First-principles data

## PtSeTe (P3m1)
MN15-L results
D(E) averaged from about 0.2 eV below to about 0.2 eV above E_F: 0.441 states/eV per atom

## Al4Ir5Hf (P4/mmm)
mBEEF results
D(E) averaged from about 0.2 eV below to about 0.2 eV above E_F: 0.194 states/eV per atom

## Ni4Al3 (I4/mmm)
OFR2 results
D(E) averaged from about 0.2 eV below to about 0.2 eV above E_F: 0.617 states/eV per atom

## Ru3Ni (Pmm2), -0.75% biaxial strain in the (001) plane
rev-vdW-DF2 results
D(E) averaged from about 0.2 eV below to about 0.2 eV above E_F: 1.040 states/eV per atom
mean Fermi velocity ⟨v_F⟩: 3.452 10⁵ m/s
strain energy per atom: 3.118 meV atom⁻¹
avg. in-plane stress (+ = tension): -4.307 GPa

## Co6FeSb (P4/mmm)
r2SCAN results
D(E) averaged from about 0.2 eV below to about 0.2 eV above E_F: 0.767 states/eV per atom
spin polarisation near the Fermi level: -60.17 %
largest local spin magnetic moment μ_spin: 2.803 μB

## Cu3Fe5 (R-3m)
PBEsol results
D(E) averaged from about 0.2 eV below to about 0.2 eV above E_F: 0.988 states/eV per atom
largest local spin magnetic moment μ_spin: 2.480 μB
magnetocrystalline anisotropy per atom (positive favours an easy axis over an easy plane): 0.246 meV atom⁻¹
K_u: 3.522 MJ/m³
m_L (most magnetic element): 0.065 μB

## rock-salt neptunium monophosphide
PBEsol+SOC results
remark: doubtful: the average over energy may be far from the value at the Fermi level itself, and can even change the other way
D(E) averaged from about 0.2 eV below to about 0.2 eV above E_F: 2.650 states/eV per atom

## Hg2SrBaSb2 (P-3m1)
PBEsol results
D(E) averaged from about 0.2 eV below to about 0.2 eV above E_F: 0.354 states/eV per atom

## Sn2Cu2Y (P4/nmm), -1% equibiaxial strain in (001)
PBEsol results
D(E) averaged from about 0.2 eV below to about 0.2 eV above E_F: 0.334 states/eV per atom
strain energy per atom: 1.499 meV atom⁻¹
avg. in-plane stress (+ = tension): -1.244 GPa

## AlTi5 (Cmmm), -1.6% equibiaxial strain in (001)
PBEsol results
remark: doubtful: the average over energy may be far from the value at the Fermi level itself, and can even change the other way
D(E) averaged from about 0.2 eV below to about 0.2 eV above E_F: 1.269 states/eV per atom

## molybdenum mononitride (P6_3/mmc), uniaxial strain ∥ [1-100]: +2.4%
r2SCAN results
D(E) averaged from about 0.2 eV below to about 0.2 eV above E_F: 0.370 states/eV per atom
strain energy per atom: 9.187 meV atom⁻¹
uniaxial stress σ (positive in tension): 12.05 GPa

## IrTaTi2 (Ama2)
WC results
D(E) averaged from about 0.2 eV below to about 0.2 eV above E_F: 1.022 states/eV per atom